Within r2SCAN with the RPA's correction, a neutral C vacancy in TaNb4C5 (Immm) is found to have an energy of a vacancy of C with the RPA's correction of 0.26 eV.